[DD-PBE0 on HSE06 geometries] monoclinic HfO2 [P21/c], interstitial F next to interstitial H, charge +1, spin 1/2, about C1 symmetry, nucleus: O with 3 Hf at 2.07 to 2.16 Å and 1 O at 2.23 Å, 2.23 Å from the atom with the most spin: isotropic ¹⁷O hyperfine constant A_iso = -52.2 MHz, anisotropic part b of the ¹⁷O hyperfine interaction (A∥ = a_iso + 2b) = -35.2 MHz, ¹⁷O quadrupolar coupling constant C_Q = -3.09 MHz, spin density integrated over the atom's Voronoi cell = 0.209 electrons
[PBEsol on HSE06 geometries] quartz (SiO2) [P3_221, No. 154], pair made of Si-site Ge and O-site N, charge +1, spin 1, about C1 symmetry, nucleus: O with 2 Si at 1.58 to 1.64 Å, 2.6 Å from the atom with the most spin: isotropic ¹⁷O hyperfine constant A_iso = -4.66 MHz, anisotropic part b of the ¹⁷O hyperfine interaction (A∥ = a_iso + 2b) = -7.72 MHz, ¹⁷O quadrupolar coupling constant C_Q = -4.46 MHz, spin density integrated over the atom's Voronoi cell = 0.098 electrons